Computed values

With r2SCAN-D4/SMD//B3LYP-D4, we obtain for the aqueous oxidation of the Si-B bond of Si(OH)3-BH3⁻ (a cluster model of boron-doped silicon) by HO2⁻ (3 additional explicit waters, etchant concentration 1 mol L⁻¹, via a stepwise oxidation mechanism, not the lowest route located) (remark: this method missed its lab check; continuum solvation is poor at so high a charge) a free energy of activation ΔG_act (25 °C, max. rise from reactants or any prior minimum) of 58.0 kJ mol⁻¹. Calculations on Ti-N scission by HCl at an oxidized Ti nitride surface (aqueous, cluster model TiF3-NHTi(OH)3) (explicit solvation by 3 extra waters, 1 molar etchant in preassociated form, bond from metal to entering group formed first) with ωB97M-V/SMD//B3LYP-D4 (remark: this method missed its lab check; the metal has fewer neighbors than in many solids, so may react far more easily than its film; the metal may hold too few waters; ωB97M-V's barriers on metals are below measured ones; forms with a further bridge, which can be much lower, were left out) yield a free energy of activation ΔG_act (25 °C, max. rise from reactants or any prior minimum) of 38.0 kJ mol⁻¹ and a log10 of the pseudo-first-order Eyring rate constant per bond in s⁻¹ at 25 °C and 1 mol/L preassociated etchant of 6.1. Calculations on the Si-N cleavage reaction in silicon nitride wet etching by aqueous OH⁻ (model cluster Si(NH2)3-NH2) (2 additional explicit H₂O, etchant at 1 mol L⁻¹, associative reaction path) with ωB97M-V/C-PCM//B3LYP-D4 (remark: this method missed its lab check; ωB97M-V's Si-N barriers are far below those from measured etch rates) yield a free energy of activation ΔG_act (25 °C, max. rise from reactants or any prior minimum) of 68.8 kJ mol⁻¹ and a common logarithm of the transition-state theory (TST) rate per bond per second in 1 molar etchant at 25 °C of 0.7. With PBE0-D3(BJ)/SMD//B3LYP-D4, we obtain for the aqueous cleavage of the Si-Ge bond of SiH2(GeH3)-GeH3 (a cluster model of SiGe) by water (2 further explicit waters, in pure water, direct path with no adduct) (remark: this method missed its lab check; rough, as its top isn't a saddle; ωB97M-V's barriers for Ge and SiGe are far above those from measured etch rates) a free energy of activation ΔG_act (25 °C, max. rise from reactants or any prior minimum) of 132.9 kJ mol⁻¹ and a base-10 logarithm of the per-bond Eyring rate (s⁻¹) in neat water at 25 °C of -10.5.